First-principles data

compound & symmetry & case & functional & remark & result \\
\hline
Au2 Zr1 & I4/mmm, No. 139 & non-spin-polarized & r2SCAN & - & energy of formation -0.63 eV/atom \\
Ir1 Ni3 & Pm3̄m, No. 221 & - & r2SCAN & - & largest atomic moment 0.93 μB; magnetisation 0.83 T; size of the spin polarisation at Fermi level 60 %; lead of parallel spins over the best other order 36 meV per magnetic atom \\
La1 Sn4 Te2 (0001) surface & P3̄m1, No. 164 & - & r2SCAN & - & surface energy 0.03 J/m2 \\
La2 Si1 (110) surface & I4/mcm, No. 140 & - & r2SCAN & perhaps lowered by a distortion & surface energy 0.93 J/m2 \\